DFT results

crystal & space group & case & method & remark & result & measured \\
\hline
S1 Sn1(001) & Cmcm & terminated by half a plane of S1 Sn1, with S1 Sn1 beneath, from the bulk band edges & r²SCAN+rVV10 & - & ionization potential 5.2 eV & S1 Sn1 (Pnma): ionisation energy 4.71 eV (single crystal, 300 K, XPS) \\
Fe1 Ni4(101) & I4/m & terminated by half a plane of Fe, with Ni beneath & r2SCAN meta-GGA & - & atom-projected moment m of the Fe atoms closest to the surface 3.22 μ_B; atom-projected moment m of the Ni atoms closest to the surface 0.90 μ_B & - \\
α-PbO2-type GeO2 & Pbcn & Tb on the Ge site & r²SCAN with HSE06 band edges & further charges may be stable; 4f levels left out & acceptor level (0/-) above E_v 1.32 eV; acceptor level (0/-) below E_c 2.66 eV & - \\
MgO & Fm-3m & Hf on Mg's site & DD-RSH-CAM & - & PL FWHM (300 K, hole capture, initial charge +1) 0.83 eV & - \\